DFT results

[LAK on r²SCAN geometries] amorphous InGaZnO4, Ga atom (bonded to 4 O; 3.10 Å from the defect) at an O vacancy (charge +2; the missing O was bonded to 1 In, 1 Ga and 1 Zn; nearest metals Zn at 2.0 Å, Ga at 2.3 Å, In at 2.5 Å, Ga at 3.1 Å and Ga at 3.3 Å) (remark: such values missed their lab check; a learned potential made the glass; the sign means little, as η is near 1): quadrupole coupling C_Q of ⁷¹Ga = 14.3 MHz